## ClLa2O2 [#129]
r2SCAN+rVV10 results
energy of formation: -3.38 eV per atom

## CaCoO6Si2 [#15]
r2SCAN+rVV10 results
energy of formation: -2.82 eV per atom

## BaZnH4 [F-43m]
r²SCAN results
energy of formation: -0.37 eV per atom

## BeS2Sr [#122]
PBE results
energy of formation: -1.46 eV per atom

## BaNSb2U [#129]
r²SCAN results
energy of formation: -1.12 eV per atom

## GeNa2S3 [#9]
r2SCAN+rVV10 results
energy of formation: -0.95 eV per atom

## F5Nb2O7V2 [#1]
r2SCAN+rVV10 results
energy of formation: -2.97 eV per atom

## C2CaMgO6 [#155]
r²SCAN results
energy of formation: -2.28 eV per atom
measured: C2CaMgO6 (dolomite, R-3): formation enthalpy -2326.3 kJ/mol, or -2.411 eV/atom (298 K)

## I2Lu2S [#166]
r2SCAN+rVV10 results
energy of formation: -1.69 eV per atom

## F5Li2Mo [#12]
r2SCAN+U results
energy of formation: -2.91 eV per atom

## CuPN2 [I-42d]
HSE06 results
energy of formation: -0.26 eV per atom

## kesterite-type Ag2GeS4Zn
r²SCAN results
energy of formation: -0.49 eV per atom
measured: Ag2GeS4Zn (phase not stated): formation enthalpy -449.2 kJ/mol, or -0.582 eV/atom (298.15 K, from equilibrium with GeS, GeS2 and ZnS, extrapolated from about 500 K, EMF of galvanic cells)

## As2O3 [R3m]
HSE06+D3 results
energy of formation: -1.11 eV per atom
measured: As2O3 (phase not stated): formation enthalpy -154.1 kcal/mol (298 K)

## Bi2InPd2 [#123]
r²SCAN results
energy of formation: -0.32 eV per atom

## Ca2Pm3S4 [#164]
r2SCAN+rVV10 results
energy of formation: -2.09 eV per atom

## kieserite-type MnSeO4·H2O
r2SCAN+U results
energy of formation: -1.25 eV per atom